Computed values

an O vacancy near the interface of orthorhombic HfO2(100) on amorphous SiO2 (3.0 Å into the amorphous SiO2 from interface 1, at a site bonded to 2 Si) was studied in DFT-HSE06 (remark: one site in one model; this method missed its lab check; includes rebonding), where its configuration coordinate displacement ΔQ for the +2/0 transition equals 14.7 amu^½ Å.

Interstitial C next to interstitial N in diamond cubic Si (Fd-3m) (net spin 1 μB at charge 0 and 0 μB at charge -1) was studied in DD-r²SCAN, where its configuration coordinate displacement ΔQ for the 0/-1 transition equals 0.73 amu^½ Å and its largest shift in atomic position between the relaxed 0 and -1 charge states equals 0.05 angstrom.

The C_{O}-K_{i} complex in alpha-quartz silica (P3_221, trigonal) (net spin 2 μB at charge +1 and 1 μB at charge 0, in a metastable form at charge 0) was studied in HISS, where its configuration coordinate displacement ΔQ for the +1/0 transition equals 2.98 amu^½ Å and its largest shift in atomic position between the relaxed +1 and 0 charge states equals 0.24 angstrom.

The point defect Co_{Si} in 3C-silicon carbide (F-43m, cubic) (net spin 1 μB at charge 0 and 2 μB at charge -1, in a metastable form at charge -1) was studied in DD-r²SCAN, where its configuration coordinate displacement ΔQ for the 0/-1 transition equals 0.79 amu^½ Å and its largest shift in atomic position between the relaxed 0 and -1 charge states equals 0.08 angstrom.

The N_{O}-V_{O} complex in baddeleyite-type hafnium oxide (on the O site with 4 Hf neighbours at a mean 2.20 Å and the O site with 3 Hf neighbours at a mean 2.08 Å, net spin 0 μB at charge +1 and 1 μB at charge 0) was studied in DD-r²SCAN, where its configuration coordinate displacement ΔQ for the +1/0 transition equals 3.45 amu^½ Å and its largest shift in atomic position between the relaxed +1 and 0 charge states equals 0.17 angstrom.

O_i point defect near the interface of a-SiO2 on a-InGaZnO4 (5.7 Å into the amorphous InGaZnO4 from interface 1, bonded to 1 In + 1 O + 1 Zn at charge +2, bonded to 2 Ga + 1 In + 1 Zn at charge -2) was studied in DFT-HSE06 (remark: one site in one model; the defect moves or rebonds away from this site; not converged with the cell's size; an unsure charge correction; its depth differs with its charge; this method missed its lab check; includes rebonding), where its configuration coordinate displacement ΔQ for the +2/0 transition equals 23.4 amu^½ Å.

Within DFT-HSE06, the B_{Ga}-Fe_{Ga} complex in gallium nitride (net spin 4 μB at charge +1 and 5 μB at charge 0) (remark: may be a broken-symmetry spin state) is found to have a configuration coordinate displacement ΔQ for the +1/0 transition of 3.91 amu^½ Å and a largest shift in atomic position between the relaxed +1 and 0 charge states of 0.56 angstrom.

Within DFT-r2SCAN, N on O's site next to a vacancy of O in α-Al2O3 (R-3c) (net spin 1 μB at charge +2 and 0 μB at charge +1, in a metastable form at charge +2) is found to have a configuration coordinate displacement ΔQ for the +2/+1 transition of 1.54 amu^½ Å and a largest shift in atomic position between the relaxed +2 and +1 charge states of 0.14 angstrom.

near-interface H interstitial in the m-ZrO2(001)/a-SiO2 stack (0.7 Å into the amorphous SiO2 from interface 1, bonded to 1 O at charge +1, bonded to 1 Si at charge -1) was studied in DFT-HSE06 (remark: one site in one model; its depth differs with its charge; this method missed its lab check; includes rebonding), where its configuration coordinate displacement ΔQ for the +1/-1 transition equals 13.1 amu^½ Å.

Within DFT-HSE06, the point defect Hg_{Ge} in tetragonal germanium dioxide (net spin 1 μB at charge +1 and 2 μB at charge 0) is found to have a configuration coordinate displacement ΔQ for the +1/0 transition of 1.16 amu^½ Å and a largest shift in atomic position between the relaxed +1 and 0 charge states of 0.09 angstrom.

The point defect Ti_{Y} in cubic yttrium oxide (on the Y site with 6 O neighbours at a mean 2.28 Å, net spin 1 μB at charge +2 and 0 μB at charge +1, in a metastable form at charge +1) was studied in DFT-r2SCAN (remark: one charge would lose its carrier to a band), where its configuration coordinate displacement ΔQ for the +2/+1 transition equals 3.16 amu^½ Å and its largest shift in atomic position between the relaxed +2 and +1 charge states equals 0.43 angstrom.

The point defect Re_{Ti} in rutile titanium dioxide (net spin 3 μB at charge 0 and 4 μB at charge -1) was studied in DFT-HSE06 (remark: the spin is unsure; depends on the cell's size), where its configuration coordinate displacement ΔQ for the 0/-1 transition equals 1.82 amu^½ Å and its largest shift in atomic position between the relaxed 0 and -1 charge states equals 0.10 angstrom.

The B_{Si}-C_{N} complex in β-silicon nitride (on the N site with 3 Si neighbours at a mean 1.74 Å, net spin 1 μB at charge -1 and 0 μB at charge -2, in a metastable form at charge -1) was studied in HISS (remark: the pair isn't bound at some charges), where its configuration coordinate displacement ΔQ for the -1/-2 transition equals 0.93 amu^½ Å and its largest shift in atomic position between the relaxed -1 and -2 charge states equals 0.08 angstrom.

Within DD-r²SCAN, S on As's site next to a vacancy of As in zinc-blende GaAs (F-43m) (net spin 0 μB at charge +2 and 1 μB at charge +1) (remark: one charge is never the lowest (negative U); the pair isn't bound at some charges) is found to have a configuration coordinate displacement ΔQ for the +2/+1 transition of 9.02 amu^½ Å and a largest shift in atomic position between the relaxed +2 and +1 charge states of 0.81 angstrom.

Zr on Ga's site next to a vacancy of Ga in beta-Ga2O3 (C2/m) (on the Ga site with 4 O neighbours at a mean 1.84 Å and the Ga site with 4 O neighbours at a mean 1.84 Å, net spin 1 μB at charge +1 and 2 μB at charge 0, in a metastable form at charge +1) was studied in DFT-HSE06 (remark: it has rearranged away from the named sites; one charge is never the lowest (negative U); may be a broken-symmetry spin state; its two charges lie on unlike sites), where its configuration coordinate displacement ΔQ for the +1/0 transition equals 2.48 amu^½ Å and its largest shift in atomic position between the relaxed +1 and 0 charge states equals 0.25 angstrom.

Within DFT-HSE06, H_i point defect near the interface of a-HfO2 on a-Al2O3 (1.1 Å into the amorphous Al2O3 from interface 1, bonded to 1 O at charge +1, bonded to 1 Al + 1 Hf at charge -1) (remark: one site in one model; a metastable level; its depth differs with its charge; this method missed its lab check; includes rebonding) is found to have a configuration coordinate displacement ΔQ for the +1/0 transition of 5.4 amu^½ Å.